DFT results

Formula, Symmetry, System, Theory, Remark, Vacuum work function [eV]
InAuPdSn, P3m1, "(11-20) surface, 8.4 Å film", PBE, -, 4.30
Ni3 Sn1, "Pmmn, no. 59", "(100) facet, 8.4 Å thick layer", LDA, -, 4.98
MgHg2, I4/mmm, "(100) surface, 5.9 Å film", PBEsol, -, 3.96
Cu2TlTe2, I4/mmm, "(101) surface, 11.7 Å film", PBE, -, 4.91
Mn1 N1 Nb1, "I4_1md, no. 109", "(110) facet, 6.0 Å thick layer", PBE, -, 3.46
GaAlSb2, Cm, "(010) surface, 11.0 Å film", WC, -, 4.29
Ag1 Al1, "P-3m1, no. 164", "(10-10) facet, 7.7 Å thick layer", WC, -, 4.16
Al1 Mo1 Ru2, "Fm-3m, no. 225", "(110) facet, 4.3 Å thick layer", PBE, -, 4.78
MnP-type rhodium monogermanide, -, "(001) facet, 9.7 Å thick layer", r²SCAN, -, 4.60
Li2 N4 Sb1 Ta1, "C2/m, no. 12", "(010) facet, 6.1 Å thick layer", PBE, -, 5.30
Mn2IrPt, C2/m, "(001) surface, 4.3 Å film", PBE, not the ground state, 4.74
In1 La2 Ni2, "P4/mbm, no. 127", "(100) facet, 11.3 Å thick layer", LDA, -, 2.90